First-principles data

compound	symmetry	functional	remark	bulk modulus B [GPa]
Pb6SiO8	F-43m	PBEsol	-	36
intermetallic YHfPdCu	F$\bar{4}$3m, No. 216	SevenNet-0 (machine-learned potential)	-	102
ZnNi2Ga	P4/mmm	PET-OMat-S (machine-learned potential)	-	152
Al$_2$Ga$_2$N$_3$P	Cmm2, No. 35	r²SCAN	-	158
Al2Te4Se	I4/m	PET-OMAD-S (machine-learned potential)	-	24
intermetallic Cr$_2$Ga	I4/mmm, No. 139	PET-OMat-S (machine-learned potential)	-	131
InB$_3$As$_2$Sb$_2$	P$\bar{4}$m2, No. 115	PBEsol	-	93
Y$_2$Si$_2$Se$_7$	C2/m, No. 12	SevenNet-l3i5 (machine-learned potential)	-	39
ZnCP$_2$	C2/m, No. 12	rVV10	-	46
ZrNiCuSi2	I-4m2	SevenNet-l3i5 (machine-learned potential)	-	161
TaNb2Rh3	P4/mmm	PBEsol	-	248
Zr$_3$Ge$_3$N$_8$	R$\bar{3}$m, No. 166	PET-MAD-S 1.6 (machine-learned potential)	-	211
intermetallic PdNi$_8$	I4/mmm, No. 139	EAM (force field)	-	174
intermetallic Mg$_2$ScAu	F$\bar{4}$3m, No. 216	MACE-MPA-0 (machine-learned potential)	-	70
Zn$_2$Hg$_3$MgS$_2$Se$_4$	P1, No. 1	PET-OMat-S+D3(BJ) (machine-learned potential)	-	55
barium silver germanide (BaAg$_2$Ge$_3$)	P6/mmm, No. 191	PET-OMat-S (machine-learned potential)	-	54
Sr$_2$Ba$_2$AsSe$_2$I	P2/m, No. 10	rev-vdW-DF2	-	35
Sc2PdRh	P4/mmm	PET-OMAD-S (machine-learned potential)	-	125
Ga$_3$SbTe$_2$	P$\bar{3}$m1, No. 164	PET-OMat-S (machine-learned potential)	-	49
K2HfTeO6	Fm-3m	PBEsol	-	167
Ga$_3$AsS$_2$	Immm, No. 71	PBEsol	-	80
CuAgB2S4	I-4	PET-MAD-S 1.6+D3(BJ) (machine-learned potential)	-	113
intermetallic NbTa$_2$Mo	F$\bar{4}$3m, No. 216	PET-OMAD-S (machine-learned potential)	-	187
GaIn$_2$NSb$_2$	P3m1, No. 156	MACE-MPA-0 (machine-learned potential)	-	53
CaAgSb	F-43m	vdW-DF-cx	-	59
LiRbTeI$_6$	P312, No. 149	PBEsol+D3	doubtful: it relaxed to a cell whose proportions differ from the given one's by over 8%	15
iron nickel sulfide (FeNi$_3$S$_4$)	P$\bar{4}$3m, No. 215	PBEsol	-	55
Mg2NiAu4	I4/mmm	PBEsol	-	119
GaInSb$_2$O$_8$	P$\bar{1}$, No. 2	HSE06	-	199
Ti$_4$Y$_4$Si$_3$Ge	I4mm, No. 107	MACE-MPA-0 (machine-learned potential)	-	84
Cu$_2$STe	P$\bar{4}$m2, No. 115	HSE06	-	71
SnLuSbO$_6$	P312, No. 149	vdW-DF2	-	134